Computed values

trigonal FeInIrO6 (P-31c) | r²SCAN+U | Vzz(Fe) 1.01 ×10²¹ V/m² | EFG asymmetry parameter η at the Fe site 0.23 | Vzz(In) 5.94 ×10²¹ V/m² | EFG asymmetry parameter η at the In site 0.43 | In quadrupolar coupling constant CQ (absolute value) 111 MHz | highest-frequency In NQR line 18.2 MHz
orthorhombic Ca5Sb4 (Cmce), 121Sb Mössbauer parameters | r²SCAN+rVV10 | average isomer shift relative to InSb 1.14 mm/s
tetragonal YNbSi (I4/mmm) | DFT-r2SCAN (remark: metallic, and in good metals electrons carry most of the heat) | ratio of bulk modulus to shear modulus 2.58 | compressional wave velocity 5.36 km/s | shear-wave speed cs 2.71 km/s | mean sound velocity vm 3.04 km/s | Debye characteristic temperature 329 K | minimum lattice contribution to the thermal conductivity 0.80 W/m·K
YPdPt2Ga2 (P-3m1) | DFT-r2SCAN | computed E_gap 0.00 eV
CeNiSnH (Pnma) | DFT-r2SCAN | unscreened Drude plasma frequency ħω_p 1.79 eV | minimum Drude plasma frequency over polarization directions 1.54 eV | lowest plasmon energy 13.86 eV | solar energy absorption of an opaque layer 50 % | luminous transmittance T_lum for a 10 nm thin film 29 % | hyperbolic bandwidth 0.00 eV
orthorhombic TmCuB5O10 (Ibam) | DFT-r2SCAN | me* 45.00 m_e
tetragonal SrNiRuGa2 (I-4m2) | DFT-r2SCAN | average net Bader charge per Sr atom 1.40 e | average net Bader charge per Ni atom -0.38 e | average net Bader charge per Ru atom -0.74 e | average net Bader charge per Ga atom -0.14 e
tetragonal spinel lithium zinc niobate | DFT-r2SCAN | me* 1.10 m_e
orthorhombic RbKCuF4 (Cmcm) | r²SCAN+U | volume 16.1 Å^3/atom
La2TiRh4Sb3 (P-4m2) | DFT-r2SCAN | n(Rh 4d) per atom summed over filled states 8.4 | occupied Rh 4d band center relative to the Fermi level -2.74 eV | n(Sb 5s) per atom summed over filled states 1.5 | occupied Sb 5s band center relative to the Fermi level -10.31 eV | n(Sb 5p) per atom summed over filled states 3.4 | occupied Sb 5p band center relative to the Fermi level -3.82 eV
tetragonal TiCo4Ga3 (I4/mmm) | DFT-r2SCAN | plasma energy 3.82 eV | root-mean-square Fermi velocity 4.88 ×10⁵ m/s | figure of merit ρ0λ 16.8 ×10⁻¹⁶ Ω m² | minimum plasma frequency 0.92 eV | largest principal plasma frequency 4.64 eV | ρλ product along the best axis 11.5 ×10⁻¹⁶ Ω m²
tetragonal Zr3CoRu2 (P4/mmm) | DFT-r2SCAN | average net Bader charge per Zr atom 1.48 e | average net Bader charge per Co atom -1.25 e | average net Bader charge per Ru atom -1.59 e